Calculated properties

monoclinic GeSi₈C₃ (Cm, monoclinic), neutral silicon vacancy (site 4 of 8), supercell size: 36 atoms
functional: DFT-PBE
displacement d_max of the most displaced host atom: 1.903 Å

orthorhombic Na₂Te(010) slab (Pnma, orthorhombic), 7.2 Å thin film
functional: DFT-PBE
IP: 4.54 eV